free-standing (111) slab of polar orthorhombic (Pca21) HfO2 with 5 cation layers, polar axis along c, 1×2 cell, OH⁻ added to the positive face and H⁺ to the negative face, 1 of each per 90 Å² cell
functional: r2SCAN+rVV10
remark: not checked against measurements
mean bond length in cation layer 1 (counted from the polarization's positive face): 2.124 Å
mean bond length in cation layer 2 (counted from the polarization's positive face): 2.127 Å
mean bond length in cation layer 3 (counted from the polarization's positive face): 2.129 Å
mean bond length in cation layer 4 (counted from the polarization's positive face): 2.129 Å
mean bond length in cation layer 5 (counted from the polarization's positive face): 2.109 Å

free-standing (011) slab of polar orthorhombic (Pca21) Hf0.5Zr0.5O2 with 8 cation layers, polar axis c, Hf and Zr in alternate planes, at -1.5% biaxial strain, bare, faces named by its polarization as cut
functional: r2SCAN+rVV10
remark: not checked against measurements; the film left that phase as it relaxed, and what it became depends on the search
mean bond length in cation layer 1 (counted from the polarization's positive face): 2.104 Å
mean bond length in cation layer 2 (counted from the polarization's positive face): 2.131 Å
mean bond length in cation layer 3 (counted from the polarization's positive face): 2.116 Å
mean bond length in cation layer 4 (counted from the polarization's positive face): 2.123 Å
mean bond length in cation layer 5 (counted from the polarization's positive face): 2.123 Å
mean bond length in cation layer 6 (counted from the polarization's positive face): 2.116 Å

free-standing (001) slab of polar orthorhombic (Pca21) ZrO2 with 2 cation layers, polar direction c, 27 Å² surface cell with 1 H⁺ attached to the negative face and 1 OH⁻ to the positive face
functional: r2SCAN+rVV10
remark: not checked against measurements; it may have no barrier to the lower form; only metastable
mean bond length in cation layer 1 (counted from the polarization's positive face): 2.088 Å
mean bond length in cation layer 2 (counted from the polarization's positive face): 2.105 Å